{"compound": "Sc7GaN8", "space_group": "P4/mmm", "system": "on the lattice of Sc7InN8", "method": "PBEsol", "calculated band gap E_g [eV]": 0.00}
{"compound": "CaRuO4", "space_group": "I41/a", "system": "+0.5% biaxial strain in the (001) plane", "method": "HSE06", "calculated band gap E_g [eV]": 2.05}